DFT results

## Pb2CdSnTe4 (No. 99), (110) surface plane, thickness t = 12.6 Å
DFT (LDA) results
work function: 4.62 eV

## ZrTiNb2I12 (No. 12)
MS-B86bl results
density of states within about 0.4 eV of the Fermi level: 0.837 states/eV per atom
spin polarisation near the Fermi level: 21.91 %
largest spin moment on one atom: 0.845 μB

## Cs4HF3 (No. 221), neutral Vac_{H}, 32-atom cell, chemical potentials of the pure elements
SCAN+rVV10 results
remark: doubtful: it includes the strain energy of another functional's geometry
formation energy: 1.03 eV

## CaIr2SiGe (P4/nmm), (100) surface, 6.2 Å film
DFT (PBEsol) results
density of states within about 0.2 eV of the Fermi level: 0.499 states/eV per atom

## YAgZrS4 (No. 74)
DFT (PBEsol) results
volume: 22.7 Å³/atom

## Sc10Ga3Bi3 (No. 189), neutral Bi_{Ga}, cell size N_atoms = 32
SOGGA results
density of states within about 0.4 eV of the Fermi level: 0.816 states/eV per atom

## In2AlAs3 (P1), Zn substituting for In (site 1 of 4), 1 in 12
r²SCAN+D3(BJ) results
calculated widest gap near the Fermi level: 0.796 eV
calculated gap between filled and empty levels: 0.000 eV

## Nb5Si3 (Fmmm), Sc substituting for Nb (4-fold site), 1 in 20
DFT (PBEsol) results
lattice constant a: 9.274 Å
lattice constant b: 9.276 Å
lattice constant c: 11.82 Å
mean distance from the doped site to its 4 nearest neighbours: 2.573 Å
change in volume per atom: 0.411 %